crystal; space group; theory; theoretical excess of the least direct gap over the band gap by DD-RSH-CAM [eV]
triclinic Al3Mg3N5; P1; DD-RSH-CAM; 0.04
tetragonal aluminum thiophosphate; P-42c; DD-RSH-CAM; 0.40
tetragonal Ba2Li2O3; I4/mmm; DD-RSH-CAM with spin-orbit coupling; 0.28
monoclinic sulfur; C2; DD-RSH-CAM; 0.06
Al7O2F17; C2; DD-RSH-CAM; 0.00
tetragonal germanium dioxide; I4_1/amd; DD-RSH-CAM with spin-orbit coupling; 0.66
tetragonal CdNa2OF2; I4/mmm; DD-RSH-CAM with spin-orbit coupling; 2.08
monoclinic AsSe2; P2_1; DD-RSH-CAM with spin-orbit coupling; 0.05
orthorhombic magnesium metasilicate; Fmmm; DD-RSH-CAM; 0.21
monoclinic niobium oxyphosphate; C2/c; DD-RSH-CAM with spin-orbit coupling; 0.09
rhombohedral potassium cyanide; R3m; DD-RSH-CAM; 0.39